Calculated properties

r²SCAN gives MgBi2S4 (C2/m) a formation enthalpy of -0.78 eV per atom. r2SCAN+rVV10 predicts that Ta3Mo2C4 (R-3m) has a formation enthalpy of -0.51 eV per atom. r²SCAN predicts that Heusler Pd2HfAl (Fm-3m) has a formation enthalpy of -0.83 eV per atom. rev-vdW-DF2 gives HfCu2Cl6 (P-3) a formation enthalpy of -1.34 eV per atom. r2SCAN+rVV10 gives LaI2 (P-3m1) a formation enthalpy of -1.58 eV per atom. As measured, GaP (F-43m) has a formation enthalpy of -102 kJ/mol (cubic). HSE predicts that zinc-blende GaP (F-43m) has a formation enthalpy of -0.52 eV per atom. GGA-PBE gives ZrNb4AlSn2 (I4/mcm) a formation enthalpy of -0.26 eV per atom. r2SCAN+rVV10 predicts that ZnAl2Se4 (I-4) has a formation enthalpy of -0.98 eV per atom.